- delta-AlHO₂ [Pmn2₁, #31]: PBE0@PBE calculated energy gap 8.20 eV
- TlSe-type InS₂Tl: DFT (PBEsol) formation energy from the elements -0.52 eV atom⁻¹
- Sn3STe2 [P-3m1], P-3m1 order with 17% unlike pairs: PET-OMAD-S (machine-learned potential) total energy with respect to the P3̄m1 configuration with 33% unlike-atom pairs 0.846 meV per atom
- B₁₂GePb [P4/mmm, #123]: DFT-LDA (remark: doubtful) directionally averaged hole effective mass (harmonic mean) 0.402 m_e